Within HSE06, Ta substituting for Ru in FeSi-type RuSi (space group P213) (1 in 16) is found to have a calculated energy gap between occupied and unoccupied states of 0.000 eV.
The Zr$_{\mathrm{Hf}}^{×}$ defect (site 2 of 6) in monoclinic Hf$_{6}$N$_{8}$NbZr (space group Cm, No. 8) (48 atoms per supercell) was studied in r2SCAN, where its electronic density of states near the Fermi level (within about 0.4 eV) equals 0.313 states/eV per atom.
Bi substituting for Ni in HfNi2Si2 (space group I4/mmm) (5.56% Bi) was studied in PBEsol, where its electronic density of states near the Fermi level (within about 0.4 eV) equals 0.472 states/eV per atom.
Within HSE06, Au substituting for Cu (4-fold site) in Sr2AgCu3As4 (space group C222) (1 in 9) is found to have a substitution energy E$_{sub}$ of 0.1 eV.
The Zn$_{\mathrm{i}}^{×}$ defect in monoclinic SSe$_{2}$Te$_{3}$Zn$_{6}$ (space group Cm, No. 8) (24-atom supercell, referenced to the pure elements) was studied in r2SCAN, where its E$_{f}$ equals 2.3 eV.
rhombohedral Ti$_{2}$V$_{11}$ (space group R$\bar{3}$m, No. 166) was studied in r2SCAN, where its lattice constant a equals 4.906 angstrom and its cell length c equals 26.32 angstrom.
Within r2SCAN, the (001) surface plane of rock-salt SY (space group Fm$\bar{3}$m, No. 225) (slab thickness = 13.6 Å) (remark: doubtful) is found to have a work function φ of 2.4 eV.
SnGe2Si2C (space group Cm) was studied in PBEsol, where its formation energy per atom equals 0.3 eV atom⁻¹.
The (010) surface plane of orthorhombic Be$_{2}$CdSe$_{3}$ (space group Fdd2, No. 43) (slab thickness = 17.4 Å) was studied in HSE06, where its electron affinity (EA) equals 2.9 eV.
Al substituting for Ga in Ba2Mg2Ga (space group P-1) (1 in 6) was studied in PBEsol, where its substitution energy E$_{sub}$ equals 0.5 eV.
The V$_{\mathrm{Fe}}^{×}$ defect in trigonal Ba$_{3}$Fe$_{2}$O$_{9}$Ti (space group P$\bar{3}$m1, No. 164) (30 atoms per supercell) was studied in PBEsol, where its total spin moment per cell equals 9.94 μB and its largest atomic spin magnetic moment equals 2.206 μB.
The (110) surface plane of tetragonal Au$_{2}$Y$_{3}$Zn (space group P4/mmm, No. 123) (slab thickness = 5.0 Å) was studied in PBEsol, where its work function φ equals 3.4 eV.
The (100) surface of MgSeO3 (space group Pnma) (11.8 Å film) was studied in SCAN (remark: doubtful: it includes the strain energy of another functional's geometry), where its surface energy per unit area equals 0.7 J/m^2.
The (0001) surface plane of D019 Co$_{3}$Mo (space group P6$_{3}$/mmc, No. 194) (slab thickness = 4.0 Å) was studied in PBEsol, where its electronic density of states near the Fermi level (within about 0.2 eV) equals 1.280 states/eV per atom, its spin polarization near the Fermi level equals -53.53 % and its largest atomic spin magnetic moment equals 0.791 μB.
Within WC, NbV7Pd (space group Imm2) is found to have a calculated band-gap energy of 0.0 eV.
Within r2SCAN+D3(BJ), P substituting for S (site 5 of 6) in Mg3CdZn2S6 (space group R3m) (1 in 18) (remark: doubtful: it includes the strain energy of another functional's geometry) is found to have a substitution energy E$_{sub}$ of 2.7 eV.